DFT results

Crystal; Space group; System; Method; Remark; Result
Mg2SeS; R-3m; F on Se's site; HSE06; -; "(1+/0) CTL above the VBM 2.88 eV; (1+/0) CTL below the CBM 0.02 eV"
BaZnMnF6; #149; (10-10) surface plane, terminated by 2 F over Mn, from the bulk band edges; HSE06; -; ionization potential (IP) 6.6 eV
Cd2ZnO3; #44; V_O, site 2b at 0 0.5 0.72; r2SCAN with HSE06 band edges; further charges may be stable; "(2+/0) CTL above the VBM 1.20 eV; (2+/0) CTL below the CBM 0.06 eV"
Ta4AlGeC2; #187; (0001) surface plane, terminated by Ge over Ta and, on the other side, terminated by Ta over C, Ta and Al; r2SCAN; -; "average surface formation energy 2.16 J/m²; mean surface stress (fxx + fyy)/2 (tension positive) 6.0 N/m"
Cu8Si; I4/mmm; neutral Si vacancy, Si-rich; r2SCAN; -; "formation energy before relaxation 1.19 eV; change in total magnetic moment 0.0 μ_B"
pre-perovskite PbTiO3; I4/m; Nb on Ti's site; HSE06; -; "(1+/0) CTL above the VBM 3.30 eV; (1+/0) CTL below the CBM 0.22 eV"
ZnTa2O6; Pbcn; Cl on O's site, site 8d at 0.22 0.46 0.57; r2SCAN with HSE06 band edges; further charges may be stable; "number of unpaired electrons (q = +1) 0.00; number of unpaired electrons (q = 0) 1"
Y5AgTe4; #87; (101) surface plane, terminated by Y over Te and Y and, on the other side, terminated by Te over Y; r2SCAN+rVV10; -; "average surface formation energy 1.03 J/m²; mean surface stress (fxx + fyy)/2 (tension positive) 0.3 N/m"